Cl-terminated Si(001)-2×1 (except at the reaction site), reaction H2O(g) → OH* + H* (dissociative adsorption) at the two atoms of one dimer (bare Si and bare Si), simulation cell of area 2.36 nm² by HSE06-D3(BJ)//r²SCAN+rVV10 (remark: r2SCAN+rVV10 missed its lab check on barriers) -> activation energy Ea measured from the adsorbed state 0.50 eV, barrier height measured from the separated reactants -0.66 eV, activation energy of the backward reaction 2.11 eV
H-terminated Ge(111) (one H per surface Ge atom), etch step (*Ge)3GeH + H2O(g) → (*Ge)2GeH(OH) + *GeH (H2O breaking the Ge-Ge back bond), in-plane cell area of 1.25 nm² by RPBE//r²SCAN+rVV10 (remark: r2SCAN+rVV10 missed its lab check on barriers) -> Ea (from the adsorbed state) 2.24 eV, energy of the transition state with respect to the infinitely separated reactants 2.30 eV, reverse activation barrier 0.95 eV, overall Ea (max. rise from any state to a later state) 2.30 eV
bare TiN(100), reaction HfCp2Cl2 → Hf(C5H5)2Cl* + Cl* (HfCp2Cl2 = dichlorobis(cyclopentadienyl)hafnium), 1.16 nm² cell by RPBE//r²SCAN+rVV10 (remark: r2SCAN+rVV10 missed its lab check on barriers) -> activation barrier relative to the adsorbed state 0.95 eV, energy of the transition state with respect to the separated reactants 1.17 eV
clean Ru(0001), reaction Ru(EtCp)(NC4H4) → C11H12NRu* + H* (by C-H scission; Ru(EtCp)(NC4H4) = (ethylcyclopentadienyl)(pyrrolyl)ruthenium), supercell area of 1.01 nm² by r²SCAN+rVV10 (remark: this method missed its lab check on barriers; crowded by its periodic images; the adsorbed molecule has a nearly broken bond) -> activation barrier relative to the adsorbed state 0.90 eV
amorphous Si3N4 with 4.3 NH2 and 4.3 NH per nm², reaction N-H* + TaCl5 → N-TaCl4* + HCl, 1.16 nm² cell by rev-vdW-DF2//r²SCAN+rVV10 (remark: r2SCAN+rVV10 missed its lab check on barriers; includes a surface proton's move; its edge-sharing tetrahedra may be unusually reactive; one patch of a glass that a learned potential made; the slab has a lower form) -> activation barrier relative to the adsorbed state 0.89 eV
hydroxyl-terminated β-Ga2O3(010), 5.8 terminal OH and 5.8 bridging OH per nm², reaction O-H* + InCl3 → O-InCl2* + HCl (first ligand exchange), surface supercell of 1.37 nm² by ωB97M-V//r²SCAN+rVV10 (remark: r2SCAN+rVV10 missed its lab check on barriers; no saddle was found) -> Ea from the adsorbed state 2.33 eV
low-cristobalite SiO2(101) carrying 4.9 single silanol (≡Si–OH) sites per nm², etch step (*O)3TiF + H2O(g) → (*O)2TiF(OH)···*OH (H2O adding across the Ti-O back bond; Ti in place of the reacting Si atom), in-plane cell area of 1.63 nm² by HSE06-D3(BJ)//r²SCAN+rVV10 (remark: r2SCAN+rVV10 missed its lab check on barriers) -> Ea (from the adsorbed state) 0.70 eV, energy of the transition state with respect to the infinitely separated reactants 0.12 eV, reverse activation barrier 0.20 eV
clean 2-layer Ge/Si(001)-2×1, reaction AsH3(g) → AsH2* + H* (dissociative adsorption) at the two atoms of one dimer (bare Ge and bare Ge), surface supercell of 2.36 nm² by rev-vdW-DF2//r²SCAN+rVV10 (remark: r2SCAN+rVV10 missed its lab check on barriers) -> Ea from the adsorbed state 0.81 eV, ETS − E(separated reactants) 0.16 eV, barrier for the reverse reaction 1.54 eV
H-covered 4H-SiC(11-20), reaction SiCl2(g) + H* → SiHCl2* (insertion in a surface bond) at a surface Si atom, 1.07 nm² cell by rev-vdW-DF2//r²SCAN+rVV10 (remark: not checked against measurements) -> Ea from the adsorbed state 0.90 eV, ETS − E(separated reactants) 0.36 eV, barrier for the reverse reaction 1.74 eV, energetic span of the reaction path (largest rise from any state to a later one) 0.90 eV
alpha-Al2O3 (0001) after chlorination, with 5.1 singly coordinated Cl and 5.1 bridging OH per nm², etch step *AlCl + HCl(g) → *AlCl-Cl + H (on 1 Cl) (HCl splitting its H-Cl bond), in-plane cell area of 1.37 nm² by HSE06-D3(BJ)//r²SCAN+rVV10 (remark: not checked against measurements) -> Ea (from the adsorbed state) 0.59 eV, energy of the transition state with respect to the infinitely separated reactants 0.41 eV, overall Ea (max. rise from any state to a later state) 0.59 eV
amorphous Ta2O5 with 4.7 OH per nm², reaction OH* + AcOH → OAc* + H2O (AcOH = acetic acid), 1.27 nm² cell by rev-vdW-DF2//r²SCAN+rVV10 (remark: r2SCAN+rVV10 missed its lab check on barriers; an approximate top, which may be no true saddle; one patch of a glass that a learned potential made; the slab has a lower form) -> activation barrier relative to the adsorbed state 0.32 eV, energy of the transition state with respect to the separated reactants -1.10 eV
(0001) surface of GaN with three quarters of the topmost gallium atoms capped by OH and the remainder by H2O, etch step *Ga + *OH + HCl(g) → *Ga-Cl + H2O(g) (HCl turning OH into H2O), cell area 1.05 nm² by rev-vdW-DF2//r²SCAN+rVV10 (remark: not checked against measurements; a higher saddle may lie on the way; other bonds change too; the polar slab has an unscreened field; the saddle covers only a later part of the step; the saddle may be that of another motion; the surface is metastable, as it has a lower form) -> ΔE‡ relative to the initial state 0.10 eV, ETS − E_separated reactants -0.49 eV
clean Mo(110), reaction RuO4 → Ru* + O* + O* + O* + O*, supercell area of 1.12 nm² by optB88-vdW//r²SCAN+rVV10 (remark: r2SCAN+rVV10 missed its lab check on barriers) -> activation barrier relative to the adsorbed state 2.56 eV, energy of the transition state with respect to the separated reactants -5.63 eV
clean w-ZnO(10-10), ligand transfer O* + Htfac → O-H* + tfac* (tfac = trifluoroacetylacetonate), which hands tfac to a top Zn atom (originally bonded to 3 O), cell area 1.34 nm² by rev-vdW-DF2//r²SCAN+rVV10 (remark: not checked against measurements; a higher saddle may lie on the way; a lower path may exist; the saddle covers only a later part of the step; the saddle may be that of another motion) -> ΔE‡ relative to the initial state 0.08 eV, ETS − E_separated reactants -1.36 eV, effective barrier, defined as the largest rise from any state to a later state 0.08 eV
clean Cu(111), reaction MoF6 → MoF5* + F*, supercell area of 0.88 nm² by rev-vdW-DF2//r²SCAN+rVV10 (remark: r2SCAN+rVV10 missed its lab check on barriers) -> activation barrier relative to the adsorbed state 1.20 eV, energy of the transition state with respect to the separated reactants 0.38 eV
amorphous HfO2 with 6.7×10¹⁴ OH/cm², reaction O-H* + HfCp(OMe)3 → O-Hf(C5H5)(OMe)2* + MeOH (HfCp(OMe)3 = (cyclopentadienyl)trimethoxohafnium), supercell area of 1.19 nm² by optB88-vdW//r²SCAN+rVV10 (remark: r2SCAN+rVV10 missed its lab check on barriers; one patch of a glass that a learned potential made) -> activation barrier relative to the adsorbed state 0.80 eV, energy of the transition state with respect to the separated reactants -1.86 eV
hydroxylated ZrO2(-111) in the monoclinic phase, with 4.5 bridging OH/nm², reaction C4H12NSi* + H2 → C4H13NSi + H* at a full inhibitor layer of bis(dimethylamino)dimethylsilane (bound by SiMe2(NMe2)2 + H* → SiC4H12N* + C2H7N; 2.3 per nm²), supercell area of 1.33 nm² by optB88-vdW//r²SCAN+rVV10 (remark: r2SCAN+rVV10 missed its lab check on layers' densities and losses; a higher saddle may lie on the way) -> activation barrier relative to the adsorbed state 1.91 eV, energy of the transition state with respect to the separated reactants 1.79 eV
clean Si0.25Ge0.75(001)-2×1, reaction AsH3(g) → AsH2* + H* (dissociative adsorption) at the two atoms of one dimer (bare Si and bare Si), 2.51 nm² cell by rev-vdW-DF2//r²SCAN+rVV10 (remark: r2SCAN+rVV10 missed its lab check on barriers; one random arrangement of the alloy) -> Ea from the adsorbed state 0.62 eV, ETS − E(separated reactants) -0.20 eV, barrier for the reverse reaction 1.96 eV
amorphous H12Si108 (a-Si:H, 10 at.% H), reaction Si-Si + H2 → Si-H + H-Si of one molecule with one Si-Si bond, attack on Si bonded to 4 Si at one representative 2.44 Å bond, displacing Si bonded to 4 Si at 99°, 107° and 132° to the breaking bond by r²SCAN on r²SCAN+rVV10 geometries (remark: barely checked against measurements; a learned potential made the glass; other bonds change too; probably about 0.2 eV too low, to judge by coupled cluster on molecules; the highest of 4 saddles) -> ETS − E(lowest state of the molecule beside the bond) 2.15 eV